Computed values

At the r2SCAN+U level, monoclinic CaMn₂F₁₀ (C2) shows a net spin moment of 0.0 μ_B/atom.
According to DFT (r2SCAN), La2CuIn3 (Pmm2) has a net spin moment of 0.1 μ_B/atom.